First-principles data

- ZB indium monoarsenide, La dopant on an In site (La_{In}), neutral, defect concentration 1 × 10²⁰ cm⁻³: PBEsol (partly with r2SCAN force constants) + T-matrix and Boltzmann transport (remark: the same calculation in r2SCAN missed its lab check; from a small supercell, whose images affect the defect strongly; the host's gap nearly or wholly closes in this functional) reduction of the lattice thermal conductivity at 300 K 59 %, added thermal resistivity at 300 K 69 m K/kW
- the gas-phase ligand exchange Ta((CH3)3CN)(N(CH3)2)3 + Al(CH3)3 → Ta((CH3)3CN)(N(CH3)2)2(CH3) + Al(N(CH3)2)(CH3)2: r2SCAN-D4//ωB97X-D3(BJ) (remark: not checked against measurements; the saddle lies below the separated products) activation enthalpy at 298 K (from separated reactants, singlet path) -24.6 kJ/mol
- a single Co adatom on two layers of pseudomorphic Ni on Cu(111): r2SCAN+rVV10 (remark: not checked against measurements; the added element's arrangement is assumed) hopping diffusion barrier in the easiest direction 0.076 eV
- MoH2* → MoH* + H* on the Mo/Si-terminated (110) surface of tetragonal MoSi2: r2SCAN+rVV10//rev-vdW-DF2 (remark: this method puts whole depositions too far uphill) reaction energy (each species adsorbed separately) 0.89 eV
- interfacial Zr in the Mo(110)/Ti-TiN(111) coincidence interface (Ti-terminated TiN), 0.98 nm² of interface per solute atom, surface cell ratio 14:13, relative rotation 0.8°, residual TiN strain 0.2% / -2.7%: RPBE (remark: the same calculation in r2SCAN missed its lab check; an idealized interface, with no sites tried inside the TiN) Rice-Wang change in the work of separation per solute atom (negative if embrittling) (solute on the TiN fracture surface) 0.69 eV
- β-Si3N4(0001) with NH2 and NH coverages of 6.0 and 6.0 nm⁻², band of the bend of CH bonded to two C and Ru (mixed with the C-C stretch of CH2 bonded to two C; the 4th highest in wavenumber of 7 such; one mode per cell) at the reacting site after the step Ru(chd)(CO)3 → Ru(chd)(CO)2* + CO (chd = 1,3-cyclohexadiene), 1.5 nm² per periodic cell: r2SCAN+rVV10 (remark: such values missed their lab check in r2SCAN+rVV10; the product may have lower forms) harmonic wavenumber 1087 cm-1
- pristine W(110), Cl atom (in ClOW; bonded to W, and to W of the surface) of reacted WOCl4 (split into ClOW (on W) and 3 × Cl (on W)), surface concentration Γ = 0.88 nm⁻²: RPBE ΔSCF on r2SCAN+rVV10 geometries (remark: not checked against measurements; other products may be lower) core-level Cl 2p3/2 binding-energy shift (relative to Cl bonded to W in gaseous WOCl4, after adding the adsorbate-free surface's work function) -2.17 eV
- cubic Sc2O3 (Ia-3), vacancy of Sc, on the Sc site with 6 O neighbours at a mean 2.12 Å, net spin 1 μB at charge 0 and 0 μB at charge -1: r2SCAN meta-GGA (remark: one charge is never the lowest (negative U); from an extrapolated curve; such barriers missed their lab check, and real ones can be far lower) classical capture barrier from the configuration-coordinate curves (hole capture at charge -1) 0.01 eV
- H2O2 adsorbed on bare monoclinic HfO2(001), coverage 0.95 per nm², intact: r2SCAN+rVV10 (remark: the surface is metastable, as it has a lower form; at best metastable, as a reacted form is lower in r2SCAN+rVV10; a bond of the surface opens) deformation energy of the surface 0.33 eV, deformation energy of the adsorbate 0.16 eV, interaction energy of the deformed adsorbate and surface -2.29 eV, nonlocal dispersion term of the adsorption energy -0.18 eV, zero-point energy change on adsorption 0.03 eV, highest harmonic wavenumber of the adsorbate 3759 cm-1
- Al0.67Sc0.33N (wurtzite), Mg content 2.08% and Si content 2.08% of cation sites, fully relaxed, one Al30Sc16SiMgN48 SQS, uniform switching through the layered hexagonal (P6_3/mmc) structure: r2SCAN+rVV10 volume per cation site (at the transition state) 22.04 Å³, c/a ratio (at the transition state) 1.294, theoretical band gap (at the transition state) 2.2 eV
- the aqueous oxidation of the Si-Ge bond of Si(GeH3)(OH)2-GeH3 (a cluster model of SiGe) by HO2⁻, no further explicit waters, etchant at 1 mol/L, multistep oxidation: DLPNO-CCSD(T)/CBS//B3LYP-D4 plus ωB97M-V/SMD solvation (remark: this method missed its lab check; the change with temperature is unreliable; with so few waters the barrier may be far off; ωB97M-V's barriers for Ge and SiGe are far above those from measured etch rates) log10 of the Eyring rate per bond in s⁻¹ (80 °C, 1 mol/L of etchant) 7.4
- In-Ga-Zn oxide (amorphous, 2:1:1 metal atomic ratio), O atom (bonded to 1 In, 2 Ga and 1 Zn; to 1 In, 1 Ga and 1 Zn without the defect; 1.77 Å from the defect) at an O vacancy (charge +2; the missing O was bonded to 1 In and 2 Ga; nearest metals Ga at 1.7 Å, Ga at 2.2 Å, In at 2.3 Å, Zn at 3.1 Å and In at 3.3 Å): r2SCAN meta-GGA (remark: not checked against measurements; a learned potential made the glass; includes a lasting rearrangement of the glass; without the cell's charged background, about 0.2 eV higher per unit of positive charge; with the core hole its sign may differ) initial-state O 1s binding-energy shift (relative to its element's mean in the defect-free film) 0.43 eV, initial-state O 1s binding-energy shift (relative to the same atom without the defect) 0.76 eV
- SiH3CH3(ads) on Si-terminated t-WSi2(112) (F precoverage = 16.9 nm⁻²), slab cell with a surface area of 1.24 nm²: rev-vdW-DF2 (remark: this method missed its lab check on clean surfaces; the surface itself rearranges; the layer rearranges into a lower form than its reference; the layer has a lower arrangement that the search missed; may include a further rebuilding of the surface) adsorption energy (negative if bound) -0.31 eV, change in adsorption energy from the clean surface (positive if weaker) 0.00 eV
- OsAl (Pm-3m), free-standing 0.45 nm diameter [111] nanowire, 6 atoms per repeat, as Al3Os3: RPBE on rescaled r2SCAN geometries (remark: this method missed its lab check on elements' work functions) work function 4.35 eV
- bare α-Al2O3(1-102) slab, etch step CH2F2(g) → CH2F (on 1 Al and 1 O) + F (on 1 Al) (CH2F2 breaking its C-F bond), A_cell = 1.22 nm²: r2SCAN+rVV10 highest occupied level of the slab (before the step, relative to vacuum) -6.57 eV, lowest unoccupied level of the slab (before the step, relative to vacuum) -1.81 eV, change in the cell's outward dipole (at the transition state, from the surface before the step) 0.10 e Å
- zinc-blende carborundum, vanadium dopant on a Si site, total magnetic moment 0 μB for q = +1 and 1 μB for q = 0: HSE06 hybrid DFT (remark: such energies were too low in their lab check) vertical emission energy if radiative (electron capture at charge +1) 0.70 eV, vertical photoionization energy (electron release from charge 0) 1.41 eV, vertical emission energy if radiative (hole capture at charge 0) 0.81 eV, vertical photoionization energy (hole release from charge +1) 1.52 eV
- In-Ga-Zn oxide (amorphous, 2:2:1 metal atomic ratio), O atom (neighbours Ga at 1.84 Å (which has 4 O), Ga at 1.86 Å (4 O), In at 2.27 Å (5 O)), undefected host, quenched structure no. 6, broadening width 1 eV, energies corrected to reproduce the experimental peak in ZnO: r2SCAN with a full core hole (remark: such values missed their lab check; a learned potential made the glass) onset of the O K-edge absorption (where the cross-section reaches 0.25 Mb) 532.27 eV, centroid of the O K-edge absorption (over 528 to 548 eV) 538.71 eV, peak energy of the O K-edge absorption (1st of 4 peaks) 533.8 eV, peak energy of the O K-edge absorption (2nd of 4 peaks) 536.5 eV, peak energy of the O K-edge absorption (3rd of 4 peaks) 541.5 eV, peak energy of the O K-edge absorption (4th of 4 peaks) 546.9 eV
- alpha-quartz germanium(IV) oxide (P3121), Mg dopant on a Ge site (Mg_{Ge}), net magnetization 0 μB (q = 0), 1 μB (q = -1), metastable geometry for q = -1: r2SCAN meta-GGA (remark: it has rearranged away from the named sites; this method missed its lab check) transition level above valence band (0/-1) 4.21 eV, transition level below conduction band (0/-1) 0.01 eV
- interstitial oxygen close to the interface of o-Hf0.5Zr0.5O2(100) with amorphous SiO2, 0.4 Å into the orthorhombic Hf0.5Zr0.5O2 from interface 1, bonded to 1 Hf + 2 O at charge +2, bonded to 1 Hf + 1 Si + 1 Zr at charge -2: r2SCAN meta-GGA (remark: one site in one model; the defect moves or rebonds away from this site; its depth differs with its charge; the same calculation in HSE06 missed its lab check) effective correlation energy U (charge +1) -0.10 eV, effective correlation energy U (charge 0) 1.21 eV
- initially bare Si-Co-Si-trilayer-terminated CoSi2(111) after adsorption of 0.9 S per nm², 1.10 nm² slab cell: rev-vdW-DF2//r2SCAN+rVV10 work function 5.38 eV, change in work function from the unmodified surface 0.08 eV
- bare Pd(111), O atom (bonded to C, and to Pd of the surface; accepting an H bond from O) of intact adsorbed acetylacetone (enol), coverage 0.95 per nm²: r2SCAN+rVV10 bond length O-C 1.32 Å, bond length O-Pd (to the surface) 2.16 Å, hydrogen-bond length from H to its acceptor (accepted from O) 1.66 Å, height above the adsorbate-free surface's top heavy atom 2.1 Å
- cyclo[CH2CH2CH2CH2CH2]* + * → cyclo[CH2CH2CH2CH2CH]* + H* on Ti5Si3(0001) (Si/Ti-terminated): harmonic transition-state theory on RPBE//rev-vdW-DF2 (remark: the program warned about an electronic state; the reactant is unbound in this method, so this means little) log10 of the forward rate constant in s⁻¹ (200 °C) 11.1, log10 of the forward rate constant in s⁻¹ (300 °C) 11.4, log10 of the forward rate constant in s⁻¹ (400 °C) 11.7
- dissociation of adsorbed CH2CNH into CH2CN* and H* on Al-terminated NiAl(100): harmonic transition-state theory on RPBE//rev-vdW-DF2 log10 of the forward rate constant in s⁻¹ (200 °C) 0.1, log10 of the forward rate constant in s⁻¹ (300 °C) 2.4, log10 of the forward rate constant in s⁻¹ (400 °C) 4.1, log10 of the backward rate constant in s⁻¹ (300 °C, per site at unit coverages) 0.2, log10 of the reaction probability per collision from the gas (300 °C) 0.0
- h-BN (P63/mmc), Be on B's site next to C on N's site, at the measured lattice, charge 0, spin 1, about C2v symmetry, nucleus: B with 3 N at 1.42 to 1.47 Å, 4.02 Å from the atom with the most spin, mean of 2 alike: r2SCAN on HSE06 geometries (remark: the ground state is unsure) quadrupole coupling eQVzz/h of ¹¹B 3.69 MHz, net spin on the atom (in its Voronoi cell) 0.009 electrons